* the reaction CH3C(C)CH* → CH3CC* + CH* on Al-terminated γ-TiAl(110): optB88-vdW//rev-vdW-DF2 (remark: the same calculation in rev-vdW-DF2 missed its lab check) activation energy from the adsorbed reactant 0.52 eV
* isomerization of adsorbed cyclo[SiSiSi] to adsorbed open-chain SiSiSi on the (0001) surface of ruthenium: optB88-vdW//rev-vdW-DF2 (remark: the same calculation in rev-vdW-DF2 missed its lab check; an adsorbate's atoms are at most weakly bonded to each other) activation energy from the adsorbed reactant 0.33 eV
* surface reaction MoO₂(NH₂)(ads) → MoO₂(NH)(ads) + H(ads) on the Mo/N-terminated (001) plane of β-Mo₂N: r2SCAN+rVV10//rev-vdW-DF2 (remark: the same calculation in rev-vdW-DF2 missed its lab check) activation energy from the adsorbed reactant 1.37 eV
* cleavage of hydrogen from surface-bound Ti(CH₃), with Ti(CH₂) and H both staying adsorbed, on Al₃Ti(110) terminated by aluminum: optB88-vdW//rev-vdW-DF2 (remark: the same calculation in rev-vdW-DF2 missed its lab check; the barrier may be too low, as DFT didn't follow the whole path) activation energy from the adsorbed reactant 0.79 eV
* SiH₃OC(CF₃)(CHC(CF₃)(O))_ad → hfac_ad + SiH₃_ad at the iridium (211) surface, hfac: hexafluoroacetylacetonate: r2SCAN+rVV10//rev-vdW-DF2 (remark: the same calculation in rev-vdW-DF2 missed its lab check; it probably has a faster way to split; only an estimate, as no saddle converged; a reactant or product has no intact minimum; further bonds break past the saddle) activation energy from the adsorbed reactant 0.27 eV, transition-state energy relative to the gas-phase reactant -3.02 eV
* Ti(NH₃)I₂* → Ti(NH₂)(HI)I* on N/Ti-terminated TiN(100): RPBE//rev-vdW-DF2 (remark: only an estimate, as no saddle converged) activation energy from the adsorbed reactant 1.32 eV
* elementary step BC* → C* + B* over the silicon-terminated (111) facet of NiSi₂: rev-vdW-DF2 (remark: this method missed its lab check) activation energy from the adsorbed reactant 2.16 eV
* the reaction cyclo[C(CHCH3)CHCHCHCH]* → CH3CHC(CH)CHCHCH* on Si-terminated CoSi2(111): optB88-vdW//rev-vdW-DF2 (remark: the same calculation in rev-vdW-DF2 missed its lab check) activation energy from the adsorbed reactant 1.00 eV, transition-state energy relative to the gas-phase reactant -0.61 eV
* isomerization of cyclic C5* to CCCCC* over Rh(211), ring-C5: a ring of bare carbon atoms: rev-vdW-DF2 (remark: this method missed its lab check; the surface itself rearranges) activation energy from the adsorbed reactant 0.51 eV
* elementary step BHF₂* + * → BF₂* + H* on Mo(110): r2SCAN+rVV10//rev-vdW-DF2 (remark: the same calculation in rev-vdW-DF2 missed its lab check) activation energy from the adsorbed reactant 0.22 eV, transition-state energy relative to the gas-phase reactant -1.20 eV
* loss of one F atom from adsorbed SiClF to the surface, forming SiCl* and F*, on Si-terminated TiSi₂ (C54) (111): optB88-vdW//rev-vdW-DF2 (remark: the same calculation in rev-vdW-DF2 missed its lab check) activation energy from the adsorbed reactant 0.86 eV
* elementary step BOH* + * → OH* + B* on W(110): optB88-vdW//rev-vdW-DF2 (remark: the same calculation in rev-vdW-DF2 missed its lab check) activation energy from the adsorbed reactant 1.24 eV